First-principles data

Crystal	System	Theory	Remark	Result
underdense amorphous InGaZnO<sub>4</sub> of density 5.24 g/cm³	O atom (bonded to 2 In and 2 Zn; 3.92 Å from the defect) at interstitial H (charge +1; as a hydroxyl; nearest metals In at 2.4 Å, In at 2.6 Å, Ga at 2.9 Å, Ga at 3.0 Å and Zn at 3.2 Å)	HSE06 on r2SCAN geometries	such values missed their lab check; a learned potential made the glass	quadrupole coupling C_Q of ¹⁷O 1.79 MHz
amorphous indium gallium zinc oxide with an atomic ratio of In:Ga:Zn = 1:1:4	O atom (bonded to 1 In and 3 Zn; 3.34 Å from the defect) at an O vacancy holding one H (charge -1; as H on metal; the missing O was bonded to 4 Zn; nearest metals Zn at 1.5 Å, Zn at 1.7 Å, In at 2.1 Å, Zn at 2.7 Å and Zn at 3.3 Å)	LAK on r2SCAN geometries	such values missed their lab check; a learned potential made the glass; it may ionize in a larger cell; metals trap two of the electrons, and in HSE06 such forms are almost never as stable as charge +1	quadrupole coupling C_Q of ¹⁷O 2.78 MHz
amorphous indium gallium zinc oxide with an atomic ratio of In:Ga:Zn = 3:1:2	O atom (bonded to 1 In, 1 Ga and 2 Zn; 2.77 Å from the defect) at an O vacancy (charge +2; the missing O was bonded to 2 In and 1 Ga; nearest metals In at 2.2 Å, In at 2.5 Å, Ga at 3.0 Å, Ga at 3.1 Å and In at 3.3 Å)	LAK on r2SCAN geometries	such values missed their lab check; a learned potential made the glass; includes a lasting rearrangement of the glass	quadrupole coupling C_Q of ¹⁷O -2.82 MHz
amorphous In-Ga-Zn oxide (In:Ga:Zn = 3:1:1)	O atom (bonded to 1 In and 2 Ga; 2.42 Å from the defect) at an O vacancy holding one H (charge -1; as H on metal; the missing O was bonded to 3 In and 1 Ga; nearest metals Ga at 1.7 Å, In at 2.4 Å, In at 2.6 Å, In at 2.9 Å and In at 3.4 Å)	r2SCAN meta-GGA	such values missed their lab check; a learned potential made the glass; it may ionize in a larger cell; metals trap two of the electrons, and in HSE06 such forms are almost never as stable as charge +1; includes a lasting rearrangement of the glass	quadrupole coupling C_Q of ¹⁷O 4.91 MHz; field-gradient asymmetry η 0.22
amorphous In-Ga-Zn oxide (In:Ga:Zn = 2:2:1)	O atom (bonded to 3 In and 1 Ga; 3.79 Å from the defect) at interstitial H (charge -1; as H on metal; nearest metals Zn at 1.9 Å, In at 1.9 Å, In at 2.1 Å, In at 3.2 Å and In at 3.3 Å)	LAK on r2SCAN geometries	such values missed their lab check; a learned potential made the glass; usually not the lowest form at this charge	quadrupole coupling C_Q of ¹⁷O -2.63 MHz
amorphous In-Zn-O with In:Zn = 1:2	O atom (bonded to 2 In and 2 Zn at 1.92 to 2.41 Å), quenched sample no. 2, free of defects	LAK on r2SCAN geometries	such values missed their lab check; a learned potential made the glass	quadrupole coupling C_Q of ¹⁷O 3.10 MHz
Ga<sub>2</sub>O<sub>3</sub> (amorphous)	O atom (bonded to 3 Ga; 3.67 Å from the defect) at interstitial H (charge -1; as a hydroxyl; nearest metals Ga at 2.4 Å, Ga at 2.6 Å, Ga at 2.7 Å, Ga at 2.8 Å and Ga at 2.9 Å)	HSE06 on r2SCAN geometries	such values missed their lab check; a learned potential made the glass; metals trap two of the electrons, and in HSE06 such forms are almost never as stable as charge +1; includes a lasting rearrangement of the glass	quadrupole coupling C_Q of ¹⁷O 5.25 MHz
amorphous In-Ga-O with In:Ga = 1:2	O atom (bonded to 1 In and 2 Ga; 3.90 Å from the defect) at an O vacancy (charge +2; the missing O was bonded to 1 In and 2 Ga; nearest metals In at 1.9 Å, Ga at 2.0 Å, Ga at 2.1 Å, In at 3.3 Å and In at 3.4 Å)	LAK on r2SCAN geometries	such values missed their lab check; a learned potential made the glass; includes a lasting rearrangement of the glass	quadrupole coupling C_Q of ¹⁷O 5.47 MHz
amorphous indium gallium zinc oxide with an atomic ratio of In:Ga:Zn = 2:1:1	O atom (bonded to 2 In, 1 Ga and 1 Zn at 1.85 to 2.38 Å), quenched sample no. 1, free of defects	HSE06 on r2SCAN geometries	such values missed their lab check; a learned potential made the glass	quadrupole coupling C_Q of ¹⁷O 3.31 MHz
amorphous In-Ga-Zn oxide (In:Ga:Zn = 1:2:1)	O atom (bonded to 1 In and 2 Ga; 2.99 Å from the defect) at interstitial H (charge -1; as H on metal; nearest metals Zn at 1.7 Å, In at 2.0 Å, In at 2.6 Å, Zn at 3.0 Å and Ga at 3.1 Å)	LAK on r2SCAN geometries	such values missed their lab check; a learned potential made the glass; usually not the lowest form at this charge	quadrupole coupling C_Q of ¹⁷O 4.38 MHz
amorphous indium gallium zinc oxide with an atomic ratio of In:Ga:Zn = 5:1:3	O atom (bonded to 3 In and 1 Zn at 2.07 to 2.23 Å), quenched sample no. 3, free of defects	r2SCAN meta-GGA	such values missed their lab check; a learned potential made the glass	quadrupole coupling C_Q of ¹⁷O 2.12 MHz; field-gradient asymmetry η 0.69
amorphous indium gallium zinc oxide with an atomic ratio of In:Ga:Zn = 1:3:6	O atom (bonded to 1 In, 1 Ga and 1 Zn; 2.71 Å from the defect) at interstitial H (charge +1; as a hydroxyl; nearest metals Zn at 2.5 Å, In at 2.5 Å, Zn at 2.8 Å, In at 2.8 Å and Zn at 2.8 Å)	r2SCAN meta-GGA	such values missed their lab check; a learned potential made the glass	quadrupole coupling C_Q of ¹⁷O 4.39 MHz; field-gradient asymmetry η 0.33